Computed values

Calculations on an Al vacancy in θ-aluminum oxide [C2/m] (q = -1, S = 1, Al site with 4 O neighbors at an average of 1.77 Å, approximate C2h symmetry) with PBEsol on HSE06 geometries yield a sum of Al atomic spin populations of -0.02 electrons and a sum of O atomic spin populations of 2.02 electrons.
Calculations on a complex of an Al substitutional on Si and an As substitutional on Si in α-quartz silicon dioxide (q = +1, S = 1/2, approximately C1 symmetry) with PBEsol on HSE06 geometries (remark: HSE06, which gave the structure, may spread the hole too far) yield a sum of Al atomic spin populations of -0.01 electrons, a sum of As atomic spin populations of 0.00 electrons, a sum of O atomic spin populations of 1.02 electrons and a sum of Si atomic spin populations of -0.01 electrons.
Calculations on P on Al's site in wurtzite AlN [P63mc] (charge -3, spin 1/2, about C1 symmetry) with HSE06 (remark: this charge is never the stable one) yield a sum of Al atomic spin populations of 0.14 electrons, a sum of N atomic spin populations of 0.34 electrons and a sum of P atomic spin populations of 0.52 electrons.
Calculations on a complex of an Al substitutional on Ga and a Zn vacancy in IGZO [P2/m] (S = 1/2 center in charge state -1, symmetry close to C1, host with ordered rows of Ga and Zn) with PBEsol on HSE06 geometries (remark: this charge is never the stable one) yield a sum of Al atomic spin populations of 0.00 electrons, a sum of Ga atomic spin populations of -0.01 electrons, a sum of In atomic spin populations of 0.00 electrons, a sum of O atomic spin populations of 0.97 electrons and a sum of Zn atomic spin populations of 0.04 electrons.
Calculations on an Al substitutional on Hf in hafnia [Pca21] (q = 0, S = 1/2, approximately C1 symmetry) with DD-PBE0 on HSE06 geometries (remark: a lower, rearranged state exists; the electron may be partly the host's own) yield a sum of Al atomic spin populations of -0.01 electrons, a sum of Hf atomic spin populations of -0.02 electrons and a sum of O atomic spin populations of 1.03 electrons.
With DD-PBE0 on HSE06 geometries, we obtain for Al on Ga's site next to a vacancy of Ga in wurtzite GaN [P63mc] (charge -2, spin 1/2, about C1 symmetry) a sum of Al atomic spin populations of 0.00 electrons, a sum of Ga atomic spin populations of -0.01 electrons and a sum of N atomic spin populations of 1.01 electrons.
With HSE06, we obtain for a complex of an Al substitutional and an interstitial Ni atom in diamond cubic silicon [Fd-3m] (q = 0, S = 1/2, approximate Cs symmetry) a sum of Al atomic spin populations of 0.10 electrons, a sum of Ni atomic spin populations of 0.47 electrons and a sum of Si atomic spin populations of 0.43 electrons.
Calculations on an Al substitutional on Si in hafnon (hafnium orthosilicate) (charge state +1, total spin 1, approximate point group C2) with r2SCAN on HSE06 geometries (remark: a lower, rearranged state exists) yield a sum of Al atomic spin populations of -0.01 electrons, a sum of Hf atomic spin populations of -0.05 electrons, a sum of O atomic spin populations of 2.07 electrons and a sum of Si atomic spin populations of -0.01 electrons.
Calculations on a complex of an Al substitutional on Si and an interstitial H atom in sinoite (disilicon dinitride oxide) (q = -1, S = 1/2, approximately C1 symmetry) with r2SCAN on HSE06 geometries (remark: this charge is never the stable one) yield a sum of Al atomic spin populations of 0.00 electrons, a sum of H atomic spin populations of 0.83 electrons, a sum of N atomic spin populations of 0.12 electrons, a sum of O atomic spin populations of 0.06 electrons and a sum of Si atomic spin populations of 0.00 electrons.
With HSE06, we obtain for an Al substitutional on Si in beta-silicon nitride [P63/m] (q = 0, S = 1/2, approximate Cs symmetry) a sum of Al atomic spin populations of 0.00 electrons, a sum of N atomic spin populations of 1.00 electrons and a sum of Si atomic spin populations of 0.00 electrons.
Calculations on Al on Ti's site next to a vacancy of O in anatase TiO2 [I41/amd] (charge +2, spin 1/2, about C1 symmetry) with r2SCAN on HSE06 geometries (remark: the defect's images may have set the spin's place) yield a sum of Al atomic spin populations of 0.00 electrons, a sum of O atomic spin populations of 1.07 electrons and a sum of Ti atomic spin populations of -0.07 electrons.